Computed values

Formula & System & Method & Net moment [μB per atom] \\
\hline
Co$_{2}$Pt & (110)-oriented slab, ~7 Å thick ({100} of the parent cubic lattice), outermost Co replaced by Ni & BEEF-vdW & 0.97 \\